Simulation summary

When gaseous La(iPrCp) (name: (isopropylcyclopentadienyl)lanthanum) is calculated with r2SCAN-D4//ωB97X-D3(BJ) (remark: not checked against measurements; a ground state's spin is unsure), the AIE (cation rearranges) is 4.61 eV, the vertical EA is 0.58 eV and the adiabatic electron affinity EA_ad is 0.62 eV.
When the gas-phase dissociative ionization e⁻ + CoMe(CO)4 → CoMe(CO)3⁺ + CO + 2 e⁻ is calculated with ωB97M-V//ωB97X-D3(BJ) (remark: not checked against measurements; far from the other functionals; the double hybrid and the other functionals disagree), the thermochemical threshold at 0 K is 8.11 eV.
When a Pca2_1 Hf$_{0.5}$Zr$_{0.5}$O$_2$ (101) slab in vacuum (6 cation layers) (c as the polar axis, Hf layers alternating with Zr layers, 37 Å² surface cell with 3 H$_2$O added to each side and 1 H⁺ removed from the positive side and placed on the negative side) is calculated with one-shot HSE06 on r2SCAN+rVV10 orbitals and geometries (remark: not checked against measurements; sensitive to the arrangement of H; the k-mesh can miss a band edge), the bulk-based EA of the positively polarized surface is 1.83 eV and the bulk-based EA of the negatively polarized surface is 0.57 eV.
We ran r2SCAN+rVV10 on one triplet O2 molecule in Si$_{36}$F$_8$O$_{68}$ model of FSG (SiOF) containing 7 atom % F (energetically preferred site in one glass model, centered 3.02 Å from the nearest atom of the unperturbed network, closest approach O–F at 2.91 Å) (remark: not checked against measurements; the glass is a bond-switching model; the search can miss sites where the gas takes an electron or reacts) and found that its gas insertion energy E$_{ins}$ (w.r.t. the free gas, negative for binding) is -0.32 eV and its ΔZPE of dissolution is 0.02 eV.
We ran transition-state theory on optB88-vdW//r2SCAN+rVV10 on the reaction O-H* + HfCp2Cl2 → O-Hf(C5H5)2Cl* + HCl (HfCp2Cl2 = dichlorobis(cyclopentadienyl)hafnium) at a full inhibitor layer of aniline (bound by aniline + OH* → C6H6N* + H2O; 4.2 per nm²) on a-HfO$_2$ (6.7 OH/nm²) (1.19 nm² supercell, gas pressure 10 Pa) (remark: not checked against measurements; from a constrained structure, not a true saddle; one patch of a glass that a learned potential made; the final products' energy is unknown; with estimated vibrations) and found that its log₁₀ of the net reaction rate per surface site (s⁻¹) at 150 °C, side reactions ignored is -45.0, its log₁₀ of the net reaction rate per surface site (s⁻¹) at 250 °C, side reactions ignored is -36.5 and its log₁₀ of the net reaction rate per surface site (s⁻¹) at 350 °C, side reactions ignored is -30.7.
When the elementary step SiH$_2$I$_2$* → SiH$_2$I* + I* at the Co/Si-terminated (100) surface of CoSi is calculated with RPBE//rev-vdW-DF2 (remark: an adsorbate has partly split; it probably has a faster way to split), the E$_a$ from the adsorbed reactant is 0.12 eV.
We ran B2GP-PLYP-D3(BJ)//ωB97X-D3(BJ) on gaseous HfBr2 (name: hafnium dibromide) and found that its S–T gap E$_{triplet}$ − E$_{singlet}$ (without ZPVE) is 0.34 eV.
We ran ωB97M(2)//PBE0-D3(BJ) on the gas-phase reaction Zr(SiMe3)4 → Zr(SiMe3)3 + SiMe3 (remark: not checked against measurements) and found that its reaction enthalpy for bond cleavage at 298 K is 238.3 kJ mol⁻¹.
When an O atom (neighbours Ga at 1.81 Å (which has 4 O), Zn at 1.91 Å (3 O), Zn at 1.95 Å (4 O); 5.72 Å from the defect) at an O vacancy holding one H (charge 0; as H on metal; the missing O was bonded to 4 Zn; nearest metals Zn at 1.8 Å, Zn at 1.8 Å, Zn at 2.2 Å, Zn at 2.7 Å and Zn at 3.3 Å) in amorphous GaZnO_x (Ga/Zn = 1/5) is calculated with LAK on r2SCAN geometries (remark: not checked against measurements; a learned potential made the glass; it may ionize in a larger cell; this form is never the stable one in HSE06), the Fermi contact coupling A$_{iso}$ of ¹⁷O is -18.2 MHz, the ¹⁷O hyperfine tensor eigenvalue closest to zero is -10.8 MHz, the intermediate-magnitude ¹⁷O A-tensor principal component is -10.8 MHz and the largest-magnitude principal value of the ¹⁷O hyperfine tensor is -32.9 MHz.
When the Vac$_{Si}$ defect in disilicon dinitride oxide (space group Cmc2$_1$, No. 36) (charge state -3, total spin 1/2, approximate point group C1) is calculated with HSE06, the net spin magnetization summed over all N sites is 0.96 electrons, the net spin magnetization summed over all O sites is 0.01 electrons and the net spin magnetization summed over all Si sites is 0.03 electrons.
We ran ωB97M-V//r2SCAN+rVV10 on the reaction Ru(C6H6)(chd·H)* + H2 → Ru(chd·H)(H2)* + C6H6 (with further changes of bonds) on methylated amorphous SiO2 (a model of SiOCH), with 2.8 Si-CH3 and 1.4 OH per nm², carrying the product of O-H* + Ru(C6H6)(chd) → O-Ru(C6H6)(chd·H)* (in-plane cell area 1.45 nm²) (remark: not checked against measurements; one patch of a glass that a learned potential made; other bonds change too; the slab may have a lower form) and found that its reaction energy from the separated reactants to the adsorbed products is 0.75 eV, its reaction energy between isolated reactants and isolated products is 1.36 eV and its energy of desorption of the volatile product is 0.60 eV.
We ran transition-state theory on r2SCAN+rVV10 on MoCl5 adsorbed on a full inhibitor layer of bis(dimethylamino)dimethylsilane (bound by SiMe2(NMe2)2 → SiC6H17N2* + ½ H2; 0.7 per nm²) on bare Co(0001) (1.47 nm² cell, gas at 10 Pa) (remark: not checked against measurements; the inhibitors move aside, over an unknown barrier; with estimated vibrations) and found that its log10 of the equilibrium fractional coverage of the molecular (non-dissociated) precursor state at 400 °C, ignoring its reactions is 0.0.
When gaseous CuBr2 (name: copper dibromide) is calculated with ωB97M-V//ωB97X-D3(BJ), the vertical ionization potential is 10.05 eV.
When Cl-for-Ir substitution at the CSL interface of IrAl(110) and WC-type TaN(0001) (Ta-terminated) (solute on the most compressed Ir site, one per 1.14 nm², 9:16 cell match, 5.9° rotation, TaN strain -0.4% and -4.2%) is calculated with r²SCAN (remark: not checked against measurements; an idealized interface, with no sites tried inside the TaN), the impurity segregation energy with respect to a substitutional lattice site in bulk IrAl (negative if bound) is -0.12 eV.
We ran r²SCAN on gallium nitride (space group P6$_3$mc, No. 186) (WZ, [0001] compression, other σ$_{ij}$ = 0) (remark: not checked against measurements) and found that its ideal compressive strength (first maximum of the true stress) is 33.2 GPa, its compressive engineering strain at peak stress is 12 % and its ratio of theoretical strength to Young's modulus (σ$_{th}$/E) is 0.092.
We ran DD-PBE0 on HSE06 geometries on the (F$_{O}$–Vac$_{O}$) defect complex in monoclinic zirconia (space group P2$_1$/c, No. 14) (charge 0, spin 1/2, on the O site with 4 Zr at a mean 2.21 Å and the O site with 3 Zr at a mean 2.09 Å, about C1 symmetry, nucleus: Zr with 6 O at 2.06 to 2.26 Å, 3.34 Å from the atom with the most spin) and found that its Voronoi spin population of the atom is 0.079 electrons.
We ran LAK on r2SCAN geometries on a Zn atom (neighbours O at 1.97, 1.97 and 2.02 Å; H at 1.64 Å; nearest metal Zn at 3.10 Å; 1.64 Å from the defect) at interstitial H (charge -1; as H on metal; nearest metals Zn at 1.6 Å, In at 2.0 Å, Ga at 2.9 Å, Ga at 3.1 Å and In at 3.3 Å) in low-density a-InGaZnO$_4$ model with ρ = 5.24 g·cm⁻³ (remark: such values missed their lab check; a learned potential made the glass; usually not the lowest form at this charge) and found that its C_Q(⁶⁷Zn) is 9.6 MHz and its η$_Q$ is 0.24.
We ran PBEsol + transition-state theory with r2SCAN vibrations on the Vac$_{Si}$ defect in rhodium silicide (space group Pnma, No. 62) (remark: the same calculation in r2SCAN missed its lab check on diffusion in compounds) and found that its log₁₀ of the defect's own diffusivity parallel to b (cm²/s, not multiplied by defect concentration) at 300 °C is -10.4.
When trivalent Si center back-bonded to two Si atoms and one O atom near the Si(001)/HfO$_2$ interface (0.6 Å into the Si from interface 2, the lower (001) face of Si against HfO2, total charge 0, reaction: Si• + H2 → Si-H + H) is calculated with LC-ωPBE + transition-state theory with a kT/h prefactor (remark: one path at one site in one model; the released atom ends up bonded, not free; the same calculation in HSE06 missed its lab check), the decadic logarithm of the forward rate constant in 1/s, corrected for zero-point energy, at 125 °C is 6.0, the decadic logarithm of the forward rate constant in 1/s, corrected for zero-point energy, at 400 °C is 9.1, the log10 of the ZPE-corrected reverse rate constant in s⁻¹ at 125 °C is 6.7 and the log10 of the ZPE-corrected reverse rate constant in s⁻¹ at 400 °C is 9.5.
We ran optB88-vdW//rev-vdW-DF2 on IrF(ad) → Ir(ad) + F(ad) on IrSi(011) (Si termination, b < a < c) (remark: this method puts whole depositions too far uphill) and found that its reaction energy with each species adsorbed separately is -1.05 eV.
When inward migration of C at the C54-TiSi$_2$(111) surface with Si termination (axes a < b < c, 1.5 C atoms/nm², from its most stable site on the surface to that up to 2.15 Å deep) is calculated with rev-vdW-DF2 (remark: not checked against measurements; the clean surface is partly reconstructed; a host atom moved far off its site), the E$_a$ (overall, without ZPE) is 1.39 eV, the ZPE correction to the activation energy is -0.03 eV and the rate prefactor ν at 300 °C is 9.4e+12 s⁻¹.
When Au$_4$Al (space group P2$_1$3, No. 198) (at the r2SCAN equilibrium geometry) is calculated with LAK + Boltzmann transport with a constant mean free path (remark: the same calculation in r2SCAN missed its lab check; the mean Hall coefficient's sign depends on the scattering that is assumed), the ordinary Hall coefficient R$_0$ in the weak-field limit at 295 K (negative for electron-like carriers) is -0.399 ×10⁻¹⁰ m³/C.
When the O atom (of those within 4 Å) whose 1s level changes most at an O vacancy (charge +2) in amorphous In-Ga-Zn oxide (In:Ga:Zn = 4:1:1) is calculated with r2SCAN ΔSCF (remark: not checked against measurements; a learned potential made the glass; some sites include a lasting rearrangement of the glass), the O 1s XPS BE shift variability between sites (1 SD, n = 16) is 0.33 eV.
When N on O's site in amorphous In-Ga oxide (In:Ga = 1:2) (at an O site originally bonded to Ga at 1.78 Å, In at 2.05 Å, In at 2.12 Å) is calculated with HSE06 (relaxed in HSE06) (remark: a learned potential made the glass; not checked against measurements, and a related check on crystals missed; one site in one model; includes a lasting rearrangement of the glass), the (+/0) defect level below the bottom of the conduction band is 2.05 eV, the (+/-) defect level above the top of the valence band is 1.60 eV and the (+/0) defect level above the top of the valence band is 0.79 eV.
When the aqueous conversion of [VOCl2(H2O)3]⁺ (distorted octahedral, singlet) to [VOCl2(H2O)2]⁺ (square pyramidal, singlet) (equation balanced using liquid H2O) is calculated with r2SCAN-D4/SMD//B3LYP-D4 with no outer waters (remark: not checked against measurements), the Gibbs energy change under standard-state conditions at 25 °C is 20.1 kJ mol⁻¹.
We ran CCSD(T)//ωB97X-D3(BJ) on the reaction SiH$_3$(CF$_3$)(g) + e⁻ → SiH$_3$(g) + CF$_3$⁻(g) (remark: not checked against measurements) and found that its thermochemical threshold at 0 K is 1.88 eV.
We ran rev-vdW-DF2 on the reaction HCO* → CH* + O* on Ru(10-11) (remark: this method missed its lab check) and found that its E$_a$ from the adsorbed reactant is 0.57 eV.
When Zr-doped SnO$_2$ (P42/mnm, 6.25% of Sn sites substituted, 1.7×10²¹ cm⁻³) (regularly spaced neutral dopants, constrained to the pristine r2SCAN cell, no SO coupling) is calculated with HSE06 on r2SCAN geometries (remark: not checked against measurements), the doped-to-undoped conduction band velocity ratio at the filling level for one electron per dopant, corrected for supercell band folding is 0.98, the spectral weight of the unfolded conduction band at the hypothetical E$_F$ for n = N$_{dopant}$ is 92 %, the Zr character of the conduction band at the Fermi level corresponding to one electron per dopant is 0.8 % and the CB weight on replaced host atom (undoped, at E$_F$ for n = N$_{dopant}$) is 3.3 %.
When the gas-phase dissociation GeMe3(NCO) → GeMe2(NCO) + CH3 is calculated with B2GP-PLYP-D3(BJ)//ωB97X-D3(BJ) (remark: not checked against measurements), the BDE at 0 K is 3.39 eV.
When the aqueous cleavage of the Si-O bond of Si(OSiH3)2Cl-OSiH3 (a cluster model of SiO2) by F⁻ (3 further explicit waters, etchant at 1 mol/L, associative path) is calculated with LC-ωPBE-D3(BJ)/SMD//B3LYP-D4 (remark: this method missed its lab check), the relative Gibbs energy of the pre-reactive complex (25 °C, separated reactants as zero) is 35.3 kJ mol⁻¹, the ΔG‡(TS1) vs. separated reactants (Si–F formation, 25 °C) is 46.7 kJ mol⁻¹, the ΔG(INT) vs. separated reactants (adduct, 25 °C) is 12.4 kJ mol⁻¹, the G$_{rel}$(TS2) at 25 °C (Si–O bond rupture, isolated reactants = 0) is 98.3 kJ mol⁻¹ and the Gibbs energy ΔG of the post-reactive complex relative to the reactants at infinite separation (25 °C) is 25.0 kJ mol⁻¹.
When an O atom (bonded to 3 In and 1 Zn at 1.91 to 2.27 Å) in a-In–Ga–Zn–O with cation ratio In:Ga:Zn = 3:1:2 (quenched, defect-free, sample ID 2) is calculated with LAK on r2SCAN geometries (remark: such values missed their lab check; a learned potential made the glass), the ¹⁷O NMR quadrupolar coupling parameter C_Q is 2.31 MHz.
When ZrO$_2$ (polar orthorhombic, Pca2_1) co-doped with Al on 3.12% and Ga on 3.12% of cation sites, with charge-compensating vacancies on 1.56% of the O sublattice (zero stress, one Zr$_{30}$AlGaO$_{63}$ special quasirandom structure (SQS)) is calculated with PBEsol (remark: not checked against measurements), the a lattice parameter is 5.245 Å, the b-axis length is 5.036 Å and the cell parameter c is 5.063 Å.